Within r²SCAN, monoclinic CdSn5Te5S (Cm, monoclinic) (remark: doubtful: the cell and its end members may not have kept one structure) is found to have an energy of mixing ΔE_mix (reference states: CdSn5Te6 and CdSn5S6, both in space group C2/m) of 8.629 meV/atom.